Simulation summary

Within DFT-PBE, zincblende AlP (remark: without LO-TO splitting) is found to have a maximum zone-center phonon frequency (no LO-TO splitting) of 427 cm-1. Experimentally, AlP (F-43m) has a zone-centre TO phonon of 439.4 cm⁻¹ (zincblende, single crystal).
ScMnCo intermetallic (space group Amm2, orthorhombic) was studied in MACE-MPA-0 (machine-learned potential) (remark: without LO-TO splitting), where its maximum zone-center phonon frequency (no LO-TO splitting) equals 285 cm-1.
Within PET-OMat-S+D3(BJ) (machine-learned potential), In$_3$GaSe$_3$S (space group P3m1, trigonal) (remark: without LO-TO splitting) is found to have a maximum zone-center phonon frequency (no LO-TO splitting) of 272 cm-1.
Within rigid-ion Morse (force field), magnesium zinc oxide (Mg$_2$Zn$_5$O$_7$) (space group R3m, rhombohedral) (remark: without LO-TO splitting) is found to have a maximum zone-center phonon frequency (no LO-TO splitting) of 704 cm-1.
Within DFT-PBE, lithium calcium indium fluoride (LiCaInF$_6$) (space group P-31c, trigonal) (remark: without LO-TO splitting) is found to have a maximum zone-center phonon frequency (no LO-TO splitting) of 499 cm-1.
Within SevenNet-l3i5 (machine-learned potential), Ti3Mo3C4Si2 (space group P-3m1) (remark: without LO-TO splitting) is found to have a maximum zone-center phonon frequency (no LO-TO splitting) of 682 cm-1.
Al$_3$As$_2$P (space group P3m1, trigonal) was studied in DFT-PBEsol (remark: without LO-TO splitting), where its maximum zone-center phonon frequency (no LO-TO splitting) equals 426 cm-1.
cubic SrF$_2$ (-1% biaxial strain in the (110) plane) was studied in PET-OMat-S (machine-learned potential) (remark: without LO-TO splitting), where its maximum zone-center phonon frequency (no LO-TO splitting) equals 281 cm-1. Measurements on unstrained SrF2 (fluorite, Fm-3m) find a highest zone-centre phonon of 383 cm⁻¹ (300 K).